1. Ni2AgCuIn2 in P3m1, -1% biaxial strain in the (11-20) plane: HSEsol calculated energy gap 0.00 eV
2. Mg₂ZnCdHf₂O₈ in Imm2: SevenNet-l3i5 (machine-learned potential) V/N 12.6 A^3/atom
3. Hf2ZrTiSi2 in Fmm2: r2SCAN+SOC heat of formation -0.75 eV/atom
4. Hf₄BN₃ in Pm3̄m: DFT (PBEsol) electron-phonon coupling parameter 0.513, mean free path of electrons at 300 K 7.502 nm
5. HfMoWO₈ in P3m1: SevenNet-l3i5+D3(BJ) (machine-learned potential) (remark: doubtful: the cell and its end members may not have kept one structure) excess enthalpy over a mechanical mixture of P3̄m1 HfW₂O₈ and P3̄m1 HfMo₂O₈ 0.855 meV/atom
6. Cs₂KAl₃Bi₃H₃ in R3: HSE06 hybrid DFT highest zone-center phonon frequency of the computed cell 1606 cm⁻¹, excess enthalpy over a mechanical mixture of P3m1 CsAlBiH and P3m1 KAlBiH 3.089 meV/atom
7. Pt2AgAu in P2/m: DFT-LDA polycrystalline transverse sound velocity 1.854 km/s, θ_D^el 250.2 K
8. MgAl₂O₄ in Cmcm, uniaxial strain ∥ [001]: +1%, transverse dimensions constant: TM strain-induced change in total energy 0.971 meV/atom, σ (uniaxial, tension positive) 4.080 GPa
9. Hg3ZnTe4 in Pm: Stillinger-Weber (force field) shear modulus (VRH average) 15.77 GPa, Young's modulus E in the Hill approximation 42.37 GPa, highest zone-center phonon frequency of the computed cell 254.8 cm⁻¹, Poisson's ratio from the Hill-averaged bulk and shear moduli 0.343, longitudinal wave velocity of the polycrystalline aggregate 2.951 km/s, polycrystalline transverse sound velocity 1.443 km/s
10. Ge₄SSe₃ in R3̄m: DFT (PBEsol) lowest zone-center optical phonon frequency (negative if imaginary) -81.78 cm⁻¹
11. LaPt4Al3 in R-3m, +2.25% biaxial strain in the (11-20) plane: HSE06 hybrid DFT (remark: without LO-TO splitting) highest optical phonon frequency at Γ 340 cm⁻¹
12. AgScS2 in P3m1: RPA@r2SCAN heat of formation -1.47 eV/atom